Computed values

formula; symmetry; case; method; remark; result
GaAlNP; Pmc21; at 3 GPa; HSEsol; -; calculated Eg 1.05 eV
Zr2ZnN; Cmcm; -; PET-OMat-S (machine-learned potential); without LO-TO splitting; ω_max(Γ) 518 cm⁻¹